Relaxed structures from a DFT study of interstitial Cu at the Al core of the 30° Shockley partial in AlAs (F-43m)

They can include metastable forms and reference structures, such as a clean host or a free molecule. Learned potentials proposed many of the starting structures, and made any amorphous part.

The defect in the dipole's cell (Al288As288Cu, charge +2, net moment 1 μB), relaxed in r2SCAN:
577
Lattice="21.4726 -19.6914 0.9582 20.3661 19.6914 -0.876 0 0 16.0645" pbc="T T T"
As 12.51 9.43 -0.386
Al 14.85 10.228 -0.258
Al 28.767 10.234 -0.313
As 17.214 6.144 -0.207
As 24.18 6.135 -0.174
Al 19.537 6.954 -0.173
Al 26.487 6.954 -0.229
As 19.513 9.411 -0.188
As 26.463 9.406 -0.234
Al 21.833 10.225 -0.182
As 14.879 12.695 -0.235
Al 17.216 13.505 -0.155
Al 24.15 13.5 -0.177
Al 24.239 3.682 -0.115
As 21.836 12.683 -0.147
As 17.29 15.967 -0.061
As 24.174 15.958 -0.101
Al 15.234 0.418 0.037
Al 22.056 0.403 0.031
Al 19.625 16.805 -0.04
As 12.992 -0.461 0.125
Al 26.899 -2.875 0.232
Al 13.014 -2.924 0.28
As 29.34 -6.952 0.384
As 31.703 -3.604 0.401
Al 10.744 -6.309 0.464
Al 31.668 -6.097 0.479
As 10.778 -3.899 0.47
As 8.402 -7.018 0.593
Al 6.107 -2.902 0.711
Al 34.065 -2.849 0.825
As 6.154 -0.429 0.85
Al 3.917 0.444 0.957
As 41.301 -0.423 1.067
Al 39.014 0.418 1.134
As 34.271 -0.392 1.195
As 4.24 2.888 1.206
Al 6.6 3.686 1.272
As 6.655 6.147 1.373
Al 34.585 3.778 1.474
As 34.594 6.214 1.511
Al 9 6.932 1.553
Al 11.346 10.257 1.607
As 11.439 2.82 1.663
As 32.264 3.044 1.666
As 13.704 6.144 1.704
Al 29.951 7.007 1.656
As 29.941 9.448 1.675
As 9.599 -0.616 1.755
Al 13.76 3.683 1.782
Al 27.695 3.705 1.833
As 20.702 6.136 1.843
As 27.657 6.155 1.773
Al 16.036 6.955 1.788
Al 23.016 6.953 1.834
As 16.021 9.417 1.763
As 22.991 9.407 1.823
Al 18.35 10.227 1.819
Al 25.304 10.222 1.783
As 25.3 12.676 1.814
As 18.45 2.863 1.891
As 25.406 2.862 1.897
Al 20.765 3.681 1.904
As 18.368 12.688 1.854
Al 20.692 13.507 1.872
Al 23.068 16.803 1.937
As 23.24 -0.423 2.043
As 30.126 -0.423 1.997
Al 25.532 0.41 2.018
As 20.748 15.968 1.96
As 16.298 -0.414 2.101
Al 11.786 0.405 2.053
Al 18.598 0.411 2.053
Al 32.273 0.675 2.099
As 18.774 -16.812 2.205
Al 21.092 -15.98 2.168
As 21.15 -13.522 2.246
As 21.074 -3.692 2.181
Al 16.433 -2.87 2.209
Al 23.387 -2.877 2.185
Al 16.542 -12.678 2.306
Al 23.474 -12.705 2.255
As 16.534 -10.228 2.331
As 23.493 -10.244 2.282
Al 18.849 -9.417 2.285
Al 25.82 -9.433 2.326
As 18.821 -6.961 2.268
As 25.812 -6.969 2.297
Al 21.137 -6.148 2.25
As 14.137 -3.707 2.308
As 28.1 -3.687 2.277
Al 30.427 -2.861 2.337
Al 14.18 -6.165 2.35
Al 28.138 -6.154 2.368
Al 9.566 -3.017 2.397
As 30.495 -10.279 2.467
Al 11.895 -9.449 2.464
As 11.88 -7.004 2.496
As 32.842 -6.952 2.512
Al 7.242 -6.21 2.614
Al 35.188 -6.172 2.724
As 7.257 -3.759 2.669
Al 7.504 0.414 2.736
As 35.251 -3.705 2.814
Al 37.609 -2.893 2.909
As 2.853 -0.424 2.976
Al 0.567 0.422 3.035
As 37.831 -0.434 3.11
Al 35.556 0.407 3.185
As 7.821 2.824 3.265
As 35.688 2.872 3.44
Al 33.438 7.007 3.54
Al 10.189 3.59 3.606
As 10.182 6.075 3.59
As 12.514 9.415 3.638
Al 31.105 3.846 3.682
As 31.105 6.264 3.665
Al 12.511 6.937 3.693
Al 28.781 10.239 3.703
As 14.939 2.86 3.831
As 28.862 2.88 3.833
As 17.208 6.136 3.811
As 24.186 6.141 3.84
Al 19.533 6.95 3.845
Al 26.49 6.972 3.784
As 19.514 9.409 3.829
As 26.469 9.422 3.781
Al 14.848 10.229 3.761
Al 21.835 10.227 3.835
As 14.872 12.698 3.786
Al 24.166 13.509 3.839
As 21.937 2.86 3.921
Al 17.269 3.677 3.882
Al 24.237 3.687 3.896
As 21.848 12.688 3.869
Al 17.208 13.506 3.864
As 24.223 15.973 3.914
Al 22.072 0.407 4.035
Al 28.947 0.419 3.983
As 17.266 15.968 3.959
Al 19.6 16.802 3.977
As 19.782 -0.42 4.054
As 26.672 -0.425 4.051
Al 15.079 0.411 4.077
As 22.23 -16.809 4.171
Al 17.632 -15.98 4.228
Al 24.561 -15.982 4.18
As 17.602 -3.696 4.213
As 24.568 -3.698 4.214
Al 19.905 -2.874 4.179
Al 26.884 -2.876 4.248
As 12.744 -0.428 4.19
As 17.676 -13.521 4.299
As 24.63 -13.522 4.266
Al 19.994 -12.699 4.262
Al 26.963 -12.711 4.33
As 20.003 -10.241 4.29
As 26.994 -10.245 4.347
Al 22.324 -9.426 4.287
As 15.352 -6.974 4.342
As 22.303 -6.967 4.267
Al 17.66 -6.151 4.278
Al 24.626 -6.158 4.29
Al 12.956 -2.883 4.301
As 13.07 -10.249 4.441
Al 15.377 -9.424 4.351
As 29.34 -6.954 4.398
As 31.703 -3.61 4.395
Al 29.328 -9.435 4.451
Al 10.689 -6.149 4.489
Al 31.671 -6.107 4.488
As 10.645 -3.66 4.501
As 8.397 -7 4.61
Al 6.18 -2.901 4.723
Al 34.076 -2.88 4.815
As 6.443 -0.435 4.817
Al 4.105 0.412 4.944
As 41.219 -0.424 5.091
Al 32.24 0.678 5.074
As 34.378 -0.438 5.181
Al 38.932 0.419 5.159
As 4.272 2.87 5.213
Al 6.619 3.675 5.271
As 6.665 6.14 5.377
Al 34.589 3.768 5.468
As 34.594 6.207 5.529
As 32.277 3.021 5.648
Al 9.005 6.931 5.562
Al 11.347 10.256 5.622
As 11.396 2.79 5.705
As 13.693 6.123 5.729
Al 29.949 7.009 5.7
As 29.939 9.45 5.702
Al 13.737 3.656 5.81
Al 27.68 3.719 5.819
As 27.65 6.166 5.787
Al 16.028 6.945 5.805
Al 23.018 6.95 5.849
As 16.018 9.409 5.779
As 22.99 9.404 5.84
Al 18.349 10.223 5.834
Al 25.303 10.217 5.802
As 25.295 12.669 5.837
As 18.457 2.863 5.906
As 25.396 2.864 5.91
Al 20.77 3.68 5.92
As 20.705 6.135 5.859
As 18.369 12.685 5.866
Al 20.694 13.507 5.884
Al 23.072 16.808 5.936
As 30.228 -0.39 5.963
Al 18.614 0.41 6.039
Al 25.491 0.411 6.029
As 20.752 15.969 5.963
As 16.32 -0.421 6.055
As 23.209 -0.427 6.064
As 18.754 -16.814 6.225
Al 21.077 -15.981 6.187
As 21.065 -3.696 6.202
Al 16.435 -2.876 6.21
Al 23.374 -2.88 6.199
As 21.142 -13.522 6.263
Al 16.54 -12.681 6.322
Al 23.466 -12.7 6.272
As 23.491 -10.24 6.298
Al 18.846 -9.419 6.304
Al 25.819 -9.43 6.343
As 18.817 -6.964 6.29
As 25.813 -6.965 6.312
Al 21.131 -6.152 6.269
As 14.139 -3.715 6.286
As 28.11 -3.676 6.285
Al 30.437 -2.837 6.324
Al 11.656 0.39 6.273
As 16.532 -10.231 6.353
Al 11.894 -9.454 6.45
As 11.882 -7.011 6.444
Al 14.184 -6.171 6.351
Al 28.141 -6.148 6.38
As 30.497 -10.281 6.48
As 32.84 -6.953 6.526
Al 7.237 -6.221 6.641
Al 9.538 -3.013 6.634
Al 35.182 -6.162 6.746
As 7.234 -3.775 6.723
As 35.228 -3.691 6.847
Al 37.587 -2.882 6.93
As 2.876 -0.416 6.917
Al 0.581 0.421 6.997
Al 7.372 0.44 6.96
As 37.747 -0.418 7.15
As 9.542 -0.607 7.257
Al 35.457 0.455 7.259
As 7.783 2.86 7.303
As 35.66 2.9 7.467
Al 10.167 3.61 7.637
As 10.174 6.09 7.609
Al 33.429 7.006 7.557
Al 31.117 3.734 7.704
As 31.12 6.184 7.681
Al 12.507 6.945 7.711
As 12.513 9.424 7.657
Al 28.768 10.234 7.721
Al 28.922 0.491 7.84
As 14.963 2.861 7.845
As 28.832 2.917 7.832
As 17.215 6.144 7.827
Al 26.486 6.955 7.809
As 19.513 9.411 7.846
As 26.463 9.406 7.802
Al 14.851 10.231 7.776
As 14.878 12.7 7.798
As 21.936 2.856 7.942
Al 17.281 3.689 7.895
Al 24.239 3.681 7.918
As 24.18 6.134 7.86
Al 19.538 6.954 7.861
Al 21.833 10.225 7.852
As 21.837 12.683 7.886
Al 17.215 13.509 7.875
Al 24.151 13.499 7.856
As 24.174 15.957 7.932
As 26.678 -0.421 8.029
As 17.28 15.972 7.961
Al 19.617 16.807 7.986
As 19.751 -0.417 8.081
Al 15.236 0.418 8.072
Al 22.055 0.402 8.065
As 22.236 -16.811 8.176
Al 17.617 -15.98 8.249
Al 24.569 -15.985 8.183
As 17.585 -3.691 8.232
As 24.56 -3.698 8.224
Al 19.893 -2.872 8.198
Al 26.872 -2.874 8.242
As 12.993 -0.461 8.159
As 17.671 -13.522 8.317
As 24.632 -13.525 8.272
Al 19.99 -12.702 8.28
Al 26.968 -12.722 8.339
As 20.003 -10.243 8.307
Al 22.323 -9.428 8.304
As 22.303 -6.969 8.282
Al 24.623 -6.158 8.303
Al 17.648 -6.149 8.296
Al 13.015 -2.924 8.313
As 26.995 -10.253 8.36
Al 15.364 -9.424 8.369
As 15.336 -6.969 8.362
As 29.336 -6.959 8.411
As 31.704 -3.613 8.39
As 13.048 -10.235 8.458
Al 29.328 -9.44 8.464
Al 10.744 -6.309 8.498
Al 31.664 -6.106 8.495
As 10.78 -3.899 8.503
As 8.403 -7.018 8.626
Al 6.107 -2.903 8.743
Al 34.063 -2.835 8.857
As 6.154 -0.429 8.882
Al 3.917 0.445 8.987
As 41.275 -0.42 9.085
Al 38.978 0.417 9.142
As 34.238 -0.388 9.229
As 4.241 2.888 9.238
Al 6.601 3.687 9.304
As 6.656 6.15 9.405
Al 34.548 3.745 9.513
As 34.581 6.189 9.544
Al 9.001 6.935 9.586
Al 11.345 10.266 9.642
As 11.44 2.82 9.697
As 32.242 2.956 9.714
As 13.705 6.143 9.741
Al 29.951 7.006 9.692
As 29.94 9.447 9.709
As 9.599 -0.616 9.789
Al 13.761 3.682 9.816
As 27.659 6.147 9.809
Al 16.037 6.956 9.821
As 16.022 9.418 9.795
Al 25.304 10.221 9.818
As 25.3 12.675 9.848
As 29.981 -0.418 9.87
As 18.453 2.862 9.925
As 25.406 2.859 9.932
Al 20.768 3.679 9.939
Al 27.696 3.694 9.874
As 20.704 6.134 9.877
Al 23.018 6.951 9.869
As 22.991 9.406 9.856
Al 18.351 10.23 9.851
As 18.367 12.692 9.885
Al 20.692 13.51 9.903
Al 25.54 0.408 10.048
As 20.744 15.971 9.987
Al 23.065 16.805 9.966
As 16.302 -0.415 10.135
As 23.245 -0.424 10.077
Al 11.787 0.405 10.086
Al 18.603 0.41 10.089
As 18.764 -16.815 10.231
Al 21.084 -15.984 10.196
As 21.072 -3.694 10.214
Al 16.435 -2.871 10.243
Al 23.384 -2.879 10.218
Al 30.328 -2.874 10.236
As 21.145 -13.526 10.277
Al 16.529 -12.691 10.339
Al 23.47 -12.709 10.286
As 23.488 -10.249 10.314
Al 18.844 -9.422 10.317
As 18.818 -6.966 10.301
As 25.797 -6.98 10.327
Al 21.134 -6.151 10.283
As 14.138 -3.708 10.341
As 28.039 -3.713 10.296
Al 32.211 0.566 10.257
As 16.528 -10.239 10.364
Al 25.814 -9.441 10.356
Al 14.18 -6.166 10.383
Al 28.12 -6.173 10.389
Al 9.566 -3.017 10.429
As 30.496 -10.273 10.499
Al 11.894 -9.451 10.497
As 11.88 -7.006 10.529
As 32.844 -6.932 10.537
Al 7.242 -6.209 10.647
As 7.257 -3.758 10.701
Al 35.195 -6.159 10.758
As 35.251 -3.694 10.848
Al 7.504 0.415 10.768
Al 37.611 -2.886 10.937
As 2.844 -0.422 11.002
As 37.838 -0.431 11.137
Al 0.556 0.423 11.055
Al 35.558 0.395 11.22
As 7.821 2.826 11.297
As 35.687 2.866 11.469
Al 10.189 3.592 11.638
As 10.182 6.079 11.622
Al 33.437 7 11.572
Al 31.123 3.835 11.707
As 31.106 6.256 11.697
Al 12.51 6.943 11.726
As 12.513 9.424 11.671
Al 28.779 10.24 11.734
As 17.209 6.136 11.843
Al 26.495 6.963 11.821
As 26.47 9.416 11.815
Al 14.85 10.233 11.793
As 14.874 12.701 11.818
Cu 31.189 -1.108 11.857
As 14.94 2.859 11.863
As 28.879 2.868 11.869
Al 17.27 3.677 11.914
Al 24.243 3.683 11.934
As 24.188 6.137 11.875
Al 19.534 6.951 11.877
As 19.514 9.41 11.86
Al 21.835 10.229 11.867
As 21.847 12.69 11.9
Al 17.211 13.51 11.896
Al 24.165 13.511 11.871
As 24.22 15.975 11.945
Al 28.951 0.409 12.015
As 21.942 2.858 11.956
As 17.268 15.973 11.99
Al 19.602 16.805 12.008
As 19.792 -0.42 12.09
As 26.678 -0.429 12.093
Al 15.08 0.41 12.109
Al 22.087 0.405 12.076
As 22.227 -16.808 12.199
Al 24.56 -15.98 12.21
As 17.604 -3.696 12.247
As 24.566 -3.7 12.25
Al 19.908 -2.874 12.214
As 12.745 -0.429 12.223
Al 17.625 -15.981 12.256
As 17.674 -13.523 12.33
As 24.631 -13.52 12.297
Al 19.992 -12.7 12.293
As 20.002 -10.241 12.323
Al 22.323 -9.427 12.319
As 22.302 -6.968 12.3
Al 17.661 -6.152 12.311
Al 24.625 -6.159 12.325
Al 12.956 -2.883 12.333
Al 26.881 -2.876 12.292
Al 26.965 -12.707 12.362
As 26.998 -10.237 12.378
Al 15.377 -9.427 12.384
As 15.353 -6.976 12.375
As 29.337 -6.934 12.427
As 31.729 -3.508 12.44
As 13.07 -10.254 12.473
Al 29.333 -9.425 12.483
Al 10.689 -6.15 12.521
Al 31.662 -6.082 12.495
As 10.645 -3.66 12.534
As 8.396 -6.999 12.642
Al 6.177 -2.899 12.754
As 6.439 -0.433 12.847
Al 34.138 -2.833 12.873
Al 4.099 0.415 12.972
As 41.228 -0.422 13.121
Al 32.37 0.655 13.061
Al 38.944 0.423 13.189
As 4.271 2.872 13.244
As 34.512 -0.422 13.295
Al 6.618 3.678 13.303
As 6.666 6.144 13.409
Al 34.594 3.765 13.498
As 34.599 6.205 13.561
Al 9.006 6.937 13.594
Al 11.343 10.279 13.646
As 11.395 2.79 13.737
As 32.29 3.003 13.668
Al 29.948 7.011 13.726
As 29.939 9.451 13.732
Al 13.737 3.657 13.841
As 13.693 6.124 13.759
As 27.656 6.149 13.822
Al 16.028 6.946 13.836
As 16.019 9.409 13.809
Al 25.303 10.217 13.833
As 18.457 2.863 13.937
As 25.405 2.86 13.948
Al 27.696 3.696 13.862
As 20.705 6.135 13.89
Al 23.019 6.95 13.881
As 22.99 9.405 13.871
Al 18.349 10.224 13.865
As 18.37 12.686 13.898
As 25.294 12.67 13.868
Al 20.694 13.509 13.916
Al 20.77 3.68 13.952
As 20.751 15.97 13.995
Al 23.072 16.81 13.968
As 16.322 -0.421 14.086
As 23.232 -0.425 14.108
As 30.287 -0.349 14.093
Al 18.616 0.41 14.071
Al 25.522 0.408 14.085
Al 21.078 -15.979 14.216
As 21.072 -3.693 14.237
Al 16.435 -2.876 14.242
Al 23.384 -2.879 14.24
As 18.757 -16.809 14.253
As 21.145 -13.52 14.294
Al 23.469 -12.697 14.303
As 23.494 -10.237 14.33
Al 18.848 -9.417 14.337
As 18.819 -6.962 14.323
As 25.819 -6.96 14.346
Al 21.135 -6.15 14.303
As 14.139 -3.715 14.318
As 28.123 -3.667 14.321
Al 11.655 0.39 14.304
Al 16.543 -12.68 14.354
As 16.534 -10.23 14.386
Al 25.822 -9.425 14.376
Al 14.184 -6.171 14.382
Al 28.145 -6.137 14.42
Al 30.445 -2.806 14.417
As 30.498 -10.271 14.512
Al 11.894 -9.455 14.48
As 11.883 -7.011 14.475
As 32.832 -6.913 14.548
Al 7.236 -6.22 14.673
Al 9.537 -3.013 14.666
Al 35.189 -6.158 14.778
As 7.233 -3.774 14.755
As 35.255 -3.692 14.894
As 2.878 -0.415 14.949
Al 37.61 -2.878 14.974
Al 0.585 0.424 15.031
Al 7.369 0.44 14.991
As 37.82 -0.421 15.21
As 9.54 -0.607 15.288
Al 35.553 0.466 15.325
As 7.781 2.86 15.334
As 35.683 2.914 15.501
As 10.173 6.091 15.64
Al 33.433 7.011 15.584
Al 10.166 3.611 15.667
Al 31.122 3.747 15.702
As 31.123 6.194 15.704
Al 12.505 6.948 15.737
As 14.962 2.861 15.875
As 28.851 2.895 15.88
Al 17.28 3.689 15.925
Al 28.984 0.463 16.034
As 21.936 2.857 15.973
As 19.752 -0.416 16.112
As 26.717 -0.422 16.094
As 22.236 -16.808 16.207
Al 24.569 -15.983 16.215
Al 19.894 -2.871 16.23
Al 17.635 -15.971 16.283
As 17.681 -13.514 16.35
As 24.633 -13.523 16.304
Al 19.998 -12.696 16.312
As 20.009 -10.238 16.339
Al 22.328 -9.423 16.337
As 22.311 -6.964 16.315
Al 24.632 -6.153 16.34
Al 17.649 -6.147 16.328
As 17.586 -3.689 16.265
As 24.58 -3.693 16.262
Al 26.969 -12.719 16.371
As 26.997 -10.249 16.393
Al 15.367 -9.421 16.4
As 15.337 -6.966 16.394
As 13.05 -10.231 16.489
Al 29.329 -9.434 16.5
